wurtzite AlN(0001) capacitor with Ru(0001) electrodes under short-circuit boundary conditions, 8 cation planes thick, hcp Ru strained to fit the film, abrupt single-domain model, with 1/3 N added for each outermost cation at its top interface, polarized toward the top interface by r2SCAN+rVV10 (remark: not checked against measurements) => normal component of the zero-field polarization for the geometry of the film's central layers, measured from the centrosymmetric layered hexagonal structure 134.7 μC/cm2, D (mid-film) 134.4 μC/cm2, through-thickness strain in the middle of the film relative to bulk strained to the same in-plane lattice -0.1 %, mean bulk cation–anion polar displacement along the out-of-plane direction 0.59 Å
[Ce(C3H2O4)(OH)(H2O)4]⁺ in aqueous solution, distorted pentagonal bipyramidal, singlet, ligand bound by 2 carboxyl O; ligand, in any protonation state: malonate by B3LYP-D4/C-PCM with no outer waters => harmonic frequency of the highest-energy normal mode 3829 cm^-1
gaseous Zr(SH), name: (sulfanyl)zirconium by binary-encounter-Bethe (BEB) theory on G0W0 levels//ωB97X-D3(BJ) (remark: not checked against measurements; a ground state's spin is unsure) => Maxwellian-averaged ionization rate coefficient at an electron temperature of 2 eV 2.3e-15 m³/s, Maxwellian-averaged ionization rate coefficient at an electron temperature of 3 eV 1e-14 m³/s, Maxwellian-averaged ionization rate coefficient at an electron temperature of 5 eV 4e-14 m³/s, Maxwellian-averaged ionization rate coefficient at an electron temperature of 10 eV 1.3e-13 m³/s
Mo(110)/amorphous Al2O3/Mo(110) with an excess of 6.2 O atoms nm⁻², Mo atom (bonded to 10 Mo at 2.58 to 3.23 Å and 1 Ti at 3.02 Å; bonded to the added Ti; in the electrode's outer plane) at Ti on Al's site (2.3 Å into the amorphous Al2O3 from the electrode's outer plane) in a stack by LAK ΔSCF on r2SCAN geometries (remark: atoms' shifts narrowly missed their lab check; one small model of the interface; the stack has a lower, rebuilt form; includes a wider rearrangement of the stack; atoms move off their sites) => ΔE_B(Mo 3d) relative to the same atom in the defect-free system -0.19 eV
H at an O vacancy site in amorphous In Nb oxide with In and Nb in the atomic ratio 5:1, H bound to a pair of In atoms at distances of 1.84 and 2.10 Å, q = +1, no O closer to H than the one at 2.57 Å by r2SCAN (remark: a learned potential made the glass; this method's wavenumbers just missed their lab check) => highest harmonic wavenumber of H 1392 cm^-1, Bader charge of H -0.43 e
non-polar orthorhombic (Pbcn) HfO2 with Y on 6.25% of the cation sites and W on 3.12% of the cation sites, stress-free, one quasi-random Hf29Y2WO64 cell by r2SCAN+rVV10 => effective coordination number of O 2.8, mean O bond length 2.074 Å
a-In–Ga–Zn–O with cation ratio In:Ga:Zn = 5:1:6, Zn atom (bonded to 4 O; to 5 O without the defect; 3.45 Å from the defect) at an O vacancy with one H 2.5 Å away (charge -1; as H on metal; the missing O was bonded to 2 In and 2 Zn; the metals nearest to the vacant site are In at 1.6 Å, In at 1.9 Å, In at 2.5 Å, Zn at 2.5 Å and Zn at 2.8 Å) by HSE06 on r2SCAN geometries (remark: such values missed their lab check; a learned potential made the glass; it may ionize in a larger cell; metals trap two of the electrons, and in HSE06 such forms are almost never as stable as charge +1; includes a lasting rearrangement of the glass) => C_Q (e²qQ/h) of ⁶⁷Zn 17.4 MHz
zinc-blende InP (F-43m, no. 216), pair made of a P-site vacancy and C on the P site, charge +1, spin 1/2, about Cs symmetry, nucleus: In with 3 P at 2.52 Å, 4.43 Å from the atom with the most spin, mean of 2 alike by PBEsol on HSE06 geometries (remark: this charge is never the stable one; the isotropic part lacks core polarization) => A_iso(¹¹⁵In) 85.3 MHz, axial hyperfine parameter b for indium-115 (with A∥ = a + 2b) 39.3 MHz
a-In–Ga–Zn–O with cation ratio In:Ga:Zn = 2:1:1, O atom (bonded to 2 In and 2 Zn; 3.86 Å from the defect) at interstitial H (charge +1; as a hydroxyl; nearest metals Zn at 2.5 Å, In at 2.6 Å, Zn at 2.7 Å, Ga at 2.9 Å and Zn at 2.9 Å) by r2SCAN (remark: not checked against measurements; a learned potential made the glass; includes a lasting rearrangement of the glass; without the cell's charged background, about 0.2 eV higher per unit of positive charge; with the core hole its sign may differ) => initial-state O 1s core-level binding energy shift relative to the O average in the defect-free film 0.69 eV, O 1s binding energy shift in the initial-state approximation, relative to the same atom without the defect 0.02 eV
reactant-side complex (gas-phase ligand exchange, WH2F4 + AlH3 → WH3F3 + AlH2F), 2S+1 = 1 by ωB97X-D3(BJ) => r_Al–F (bond formed during the reaction) 3.00 Å, Mayer bond order of the Al–F bond formed in the reaction 0.00
CF3C(O)CC(CF3)O* → CF2C(O)CC(CF3)O* + F* on θ-CuAl2(101) (Al/Cu-terminated) by harmonic transition-state theory on r2SCAN+rVV10//rev-vdW-DF2 (remark: the same calculation in rev-vdW-DF2 missed its lab check on barriers) => base-10 logarithm of the forward reaction rate constant in s⁻¹ at 200 °C 10.2, base-10 logarithm of the forward reaction rate constant in s⁻¹ at 300 °C 10.6, base-10 logarithm of the forward reaction rate constant in s⁻¹ at 400 °C 10.9, log10 of the site-normalized backward rate constant in s⁻¹ at unit coverages, 300 °C -2.3
rutile GeO2 (P42/mnm) containing 1.5×10²¹ cm⁻³ substitutional Zr on Ge sites (4.17% site fraction), periodic dopants in the neutral charge state, lattice vectors of the r2SCAN-relaxed undoped host, spin-orbit effects omitted by LAK on r2SCAN geometries (remark: not checked against measurements) => doping-induced valence band edge shift (aligned at the host cores) -0.010 eV, remaining spectral weight at the top of the valence band 98 %, projection of the VBM state onto Zr 0.1 %, host-core-aligned shift of the conduction band minimum (CBM) with doping 0.230 eV, unfolded spectral weight of the conduction band minimum 92 %, projection of the CBM state onto Zr 0.4 %
acid hydrolysis of the V–O bond in the V2O5 cluster model VO(OH)2-OVO(OH)2 by aqueous H3O⁺, explicit solvation by 3 extra waters, 1 molar etchant, hydrolytic mechanism by LC-ωPBE-D3(BJ)/SMD//B3LYP-D4 (remark: this method missed its lab check; the metal has fewer neighbors than in many solids, so may react far more easily than its film; the metal may hold too few waters; ωB97M-V's barriers on metals are below measured ones; forms with a further bridge, which can be much lower, were left out) => log10 of the Eyring rate constant per bond (s⁻¹) at 25 °C and 1 M etchant 1.1
alpha-quartz SiO2, pair made of Zr on the Si site and N on the O site, charge +2, spin 1/2, about C1 symmetry, nucleus: Zr with 6 O at 1.87 to 2.89 Å and 1 N at 2.17 Å, part of the defect, 2.17 Å from the atom with the most spin by PBEsol on HSE06 geometries => ⁹¹Zr quadrupole coupling constant C_Q 23.6 MHz, spin-up minus spin-down electron count in the atom's Voronoi cell 0.011 electrons
amorphous In-Zn-O with In:Zn = 5:1, In atom (bonded to 6 O; 2.81 Å from the defect) at interstitial H (charge +1; as a hydroxyl; nearest metals Zn at 2.4 Å, In at 2.6 Å, Zn at 2.7 Å, In at 2.7 Å and In at 2.8 Å) by LAK on r2SCAN geometries (remark: such values missed their lab check, which had only other elements; a learned potential made the glass) => ¹¹⁵In nuclear quadrupole coupling constant (C_Q) -237 MHz
Mg diffusion in the Σ9 symmetric tilt grain boundary of fcc Cu with (221) boundary plane and [1-10] tilt axis by RPBE (remark: the same calculation in r2SCAN missed its lab check) => Mg–V pair migration energy along [1-10] (Cu sites) 0.70 eV, Mg–V pair migration energy along [11-4] (Cu sites) 1.11 eV
interstitial O atom near the interface of Al2O3 with Al0.25Ga0.75N(0001), 5.9 Å into the Al0.25Ga0.75N from interface 1, the Ga face, (0001), of Al0.25Ga0.75N against Al2O3, bonded to 1 Al + 3 Ga at charge +2, bonded to 1 Al + 2 Ga at charge -2 by HSE06 (remark: one site in one model) => total spin magnetic moment (q = 0) 0.00 μB, d_min of the O atom (bond to N, q = 0) 1.447 Å, net atomic charge on the O atom from IAO population analysis, charge state 0 -0.52 e
hydroxylated (-111) surface of monoclinic HfO2 with 2.3 terminal and 2.3 bridging OH groups per nm², N atom (in C8H19N2OW; bonded to C and W) of the adsorbed product of the step O-W(NtBu)2(NMe2)* + H2O → O-W(NtBu)2(OH)* + HNMe2 (earlier: W(NtBu)2(NMe2)2 binds at O-H and loses NMe2 as HNMe2), coverage = 0.76/nm2 by r2SCAN+rVV10 (remark: the product may have lower forms) => length of the N–C bond 1.43 Å, length of the N–W bond 1.75 Å, vertical distance above the highest heavy atom of the adsorbate-free surface 2.4 Å
Mg on Ga's site with added H near the interface of Si3N4 on the polar faces of GaN, distance from interface 1 0.9 Å, within GaN, (0001) Ga-face in contact with Si3N4 by HISS (remark: one site in one model; shallow levels aren't counted; its depth differs with its charge) => sole stable charge state within the GaN band gap 0.00 e
Si2N2O (Cmc21), Mn on Si's site, charge 0, spin 3/2, about C1 symmetry, nucleus: Si with 1 O at 1.62 Å and 3 N at 1.71 to 1.73 Å, 3.03 Å from the atom with the most spin by HSE06 => spin-up minus spin-down electron count in the atom's Voronoi cell 0.009 electrons, spin-up minus spin-down s occupation in the atom's PAW sphere 0.002 electrons, p-projected spin magnetization within the atom's PAW sphere 0.004 electrons, d-orbital spin population in the atom's PAW sphere 0.002 electrons
a-In–Ga–Zn–O with cation ratio In:Ga:Zn = 1:3:6, O atom (bonded to 1 In, 1 Ga and 1 Zn at 1.84 to 2.16 Å), melt-quench model no. 7, without defects by HSE06 on r2SCAN geometries (remark: such values missed their lab check; a learned potential made the glass) => ¹⁷O quadrupolar coupling constant C_Q 5.35 MHz
clean (1-102) face of Al2O3 in the alpha phase, Cl atom (bonded to Hf, and to Al of the surface; one of 3 alike) of intact adsorbed HfCl4, coverage = 0.82/nm2 by r2SCAN ΔSCF on r2SCAN+rVV10 geometries (remark: not checked against measurements) => Cl 2p3/2 XPS chemical shift referenced to the Cl atom bonded to Hf in the free HfCl4 molecule -1.76 eV, initial-state component of the Cl 2p3/2 binding energy shift with respect to Cl bound to Hf in gaseous HfCl4 -0.81 eV, final-state relaxation contribution to the Cl 2p3/2 chemical shift from chlorine bonded to hafnium in the free HfCl4 molecule -0.95 eV
polar orthorhombic (Pca21) ZrO2 with Gd on 12.5% of the cation sites and compensating vacancies on 3.12% of the O sites, (001) film, +2% biaxial strain, one Zr28Gd4O62 SQS, lowest-barrier unconstrained switching path found, 32 f.u. by r2SCAN (remark: not checked against measurements; a more distorted form of the stress-free polar phase is lower) => polarization reversal barrier 16.3 meV per formula unit
HfN (Fm-3m, no. 225), C substituting for N at the cation-centred (111) coherent twin boundary by RPBE on r2SCAN geometries (remark: not checked against measurements; the reference site may not be converged) => segregation energy at the site closest to the fault plane (negative = bound) 0.130 eV, segregation energy at the lowest-energy site near the fault (negative = bound) -0.025 eV
F at the Σ3 (112)[1-10] symmetric tilt grain boundary in fcc Ir, substituting for Ir, 2.76 solute atoms per nm² by r2SCAN + Landauer transport (remark: this method missed its lab check on pure metals' clean boundaries; may not be converged) => solute-induced increase in specific grain boundary resistance 0.137 fΩ m², specific resistance 0.712 fΩ m², mean electron reflectance 58.7 %, Landauer conductance per unit cross-sectional area 0.8247 ×10¹⁵ S/m²
amorphous Ga-Zn-O with Ga:Zn = 5:1, O atom (bonded to 2 Ga and 1 Zn; 2.85 Å from the defect) at an O vacancy (charge +2; the missing O was bonded to 3 Ga; nearest metals Ga at 1.9 Å, Ga at 2.6 Å, Ga at 2.8 Å, Ga at 3.0 Å and Ga at 3.0 Å) by HSE06 on r2SCAN geometries (remark: such values missed their lab check; a learned potential made the glass; includes a lasting rearrangement of the glass) => ¹⁷O quadrupolar coupling constant C_Q 5.84 MHz
YAG (Y3Al5O12), Re on the Al site, at the 16a Wyckoff position with 6 O nearest neighbours, average distance 1.92 Å by DD-RSH-CAM => d_NN(Re–O) at q = +4 1.84 Å, Δr(Re) from the lattice site, q = +4 0.00 Å, d_NN(Re–O) at q = +3 1.88 Å, Δr(Re) from the lattice site, q = +3 0.00 Å, d_NN(Re–O) at q = +2 1.91 Å, Δr(Re) from the lattice site, q = +2 0.00 Å
4H-SiC, pair made of Ti on the Si site and Be on the Si site, 4H polytype, charge 0, spin 1, on the hexagonal site of Si and the quasi-cubic site of Si, about Cs symmetry, nucleus: C with 1 Be at 1.79 Å and 3 Si at 1.87 to 1.88 Å, 3.16 Å from the atom with the most spin by HSE06 => ¹³C hyperfine tensor eigenvalue with the smallest absolute value 1.85 MHz, A(¹³C) principal value (second largest in magnitude) 3.77 MHz, largest-magnitude principal value of the ¹³C hyperfine tensor 11.7 MHz, core spin-polarisation contribution to the ¹³C Fermi contact term -4.23 MHz
rutile TiO2 (P42/mnm), Re on Ti's site, net spin 1 μB at charge +2 and 2 μB at charge +1, in a metastable form at charge +1 by r2SCAN (remark: depends on the cell's size; the host also self-traps holes; such energies were too low in their lab check) => classical (Franck-Condon) emission energy for radiative hole capture at charge +1 0.95 eV
substitutional Mo–V_Al pair diffusion along the Σ3 (111)[1-10] symmetric tilt grain boundary in CsCl-type IrAl by PBEsol (remark: not checked against measurements; not relaxed in its magnetic state) => minimum migration barrier over directions, relative to the bulk value -1.66 eV, migration barrier in the easiest direction minus the bulk's, plus the segregation energy -2.49 eV
4H-SiC(0001)/Al2O3 interface structure, Al atom (bonded to 3 O at 1.83 to 1.84 Å and 1 Al at 2.74 Å; 1.6 Å from the defect's centre; 4.3 Å into the amorphous Al2O3 from the interface at the Si face (0001) of 4H-SiC) at an O vacancy (charge 0; 2.9 Å into the amorphous Al2O3 from the interface at the Si face (0001) of 4H-SiC) in a stack by HSE06 ΔSCF (remark: atoms' shifts narrowly missed their lab check; one small model of the interface; the frozen core made Al's shifts 12% off in test molecules) => Al 2p binding energy shift relative to the average inside the defect-free amorphous Al2O3 -1.11 eV
interstitial C close to the interface of a nitrided SiO2 layer on 4H-SiC(11-20), interface 2, 5.3 Å inside the a-SiO2, the +2 charge state binding to 1 O and 1 Si, the -1 state to 1 O and 2 Si by HSE06 (remark: one site in one model) => total spin magnetic moment (q = 0) 0.00 μB, d_min of the C atom (bond to O, q = 0) 1.213 Å, net atomic charge on the C atom from IAO population analysis, charge state 0 -0.19 e